molybdenum substituting for tungsten next to one hydrogen adatom in free-standing monolayer 2H-WSe<sub>2</sub> / HSE06 (remark: the same atoms are lower as another defect; such sites, shapes and spins missed their lab check) / shortest Mo–Se bond length, charge state -1: 2.49 Å / Bader net charge on molybdenum in charge state -1: 0.94 e / shortest H–Se bond length, charge state -1: 1.59 Å / perpendicular height of the H atom above the sheet's outermost atomic plane for q = -1: 1.17 Å / Bader net charge on hydrogen in charge state -1: -0.18 e